{"compound": "ordered PbSe0.6Te0.4", "space_group": "C2/m, monoclinic", "method": "PBE", "remark": "doubtful: it includes the strain energy of another functional's geometry", "formation enthalpy [eV per atom]": -0.48}
{"compound": "Ag3NbS4", "space_group": "P-43m", "method": "PET-MAD-S 1.6+D3(BJ) (machine-learned potential)", "formation enthalpy [eV per atom]": -0.56}
{"compound": "N2WZr", "space_group": "P-6m2, hexagonal", "method": "PBEsol", "formation enthalpy [eV per atom]": -0.93}
{"compound": "AsClHf2O2", "space_group": "P2_1, monoclinic", "method": "MACE-MPA-0+D3(BJ) (machine-learned potential)", "formation enthalpy [eV per atom]": -2.36}
{"compound": "In3Lu2N5", "space_group": "Immm, orthorhombic", "method": "PBE", "remark": "doubtful", "formation enthalpy [eV per atom]": -0.56}
{"compound": "Li4Zn4As3P", "space_group": "P-43m", "method": "PET-OMAD-S (machine-learned potential)", "formation enthalpy [eV per atom]": -0.51}
{"compound": "WSeTe", "space_group": "P-3m1", "method": "r²SCAN+D3(BJ)", "formation enthalpy [eV per atom]": -0.32}
{"compound": "ordered FeSe0.5Te0.5", "space_group": "P-6m2, hexagonal", "method": "PET-OMat-S (machine-learned potential)", "formation enthalpy [eV per atom]": 0.05}